## CsCrP2Se7 (C2), at 0.5 GPa
PBE results
maximum distance from P to its first-shell neighbors: 2.325 Å
relative volume variation: -4.774 %

## Mo1 S2 Se2 Ti1, sheet
r²SCAN results
remark: doubtful
density of states at the Fermi level: 0.500 states/eV per atom

## MnNi intermetallic (Pm-3m), in the BeNi lattice
PBEsol results
density of states within about 0.2 eV of the Fermi energy: 1.586 states/eV per atom
average Fermi velocity: 2.949 10⁵ m/s
spin polarization near EF: -28.08 %
maximum local spin moment: 0.611 μ_B

## Ca3Zr2HfO9 (calcium zirconium hafnium oxide) (P-3m1)
PW91 results
remark: doubtful: it includes the strain energy of another functional's geometry
formation energy: -3.39 eV/atom

## Sr2SnS4 (strontium tin sulfide) (Ama2), [100] axis strained uniaxially by -1%
PBEsol results
average electron effective mass: 0.41 m0

## WMo5N6 (tungsten molybdenum nitride) (C2/m), under +1.12% shear between [100] and [001]
PET-OMAD-S (machine-learned potential) results
strain energy Es: 1.176 meV/atom
shear stress component: 3.320 GPa

## RuCoNi2Si8 (ruthenium cobalt nickel silicide) (P4mm), biaxially strained by -1% in the (001) plane
PET-OMat-S (machine-learned potential) results
strain energy Es: 1.028 meV/atom
average in-plane stress (σxx + σyy)/2 (tensile > 0): -1.250 GPa

## CrNbS4 (chromium niobium sulfide) (P-6m2), biaxially strained by +0.5% in the (0001) plane
rVV10 results
remark: doubtful
density of states within about 0.2 eV of the Fermi energy: 0.515 states/eV per atom
strain energy Es: 0.385 meV/atom
average in-plane stress (σxx + σyy)/2 (tensile > 0): 0.914 GPa

## Al6 S1 Se5, sheet
PBEsol results
remark: doubtful
average electron effective mass: 0.51 m0

## iron diboride (Pnma), biaxially strained by +2% in the (010) plane
r²SCAN results
lowest Γ-point phonon frequency excluding acoustic modes (imaginary reported as negative): 240.1 cm-1

## BaTiS3 (Pm-3m)
PBEsol results
ρ_calc: 4.316 g cm⁻³
average nearest-neighbor distance: 2.580 Å
length of lattice vector a: 4.766 Å
shortest interatomic distance involving Ti: 2.383 Å

## Bi2 Ge1 Se1 Te3 (Imm2)
HSEsol results
remark: doubtful: the gap is so narrow that the bands may be crossed or inverted
calculated bandgap energy: 0.14 eV

## Co1 K2 O4 Si1 (Pc)
r²SCAN results
total magnetic moment per atom: 0.38 Bohr magnetons per atom

## TaNbN2 (tantalum niobium nitride) (P-6m2)
PET-OMat-S (machine-learned potential) results
formation energy: -0.93 eV/atom

## Ga2AlN3 (I-4m2)
PET-OMAD-S+D3(BJ) (machine-learned potential) results
atomic volume: 10.9 Å3/atom

## Sr2PbZrO6 (strontium lead zirconium oxide) (Fm-3m)
PBEsol results
lowest Γ-point phonon frequency excluding acoustic modes (imaginary reported as negative): -188.4 cm-1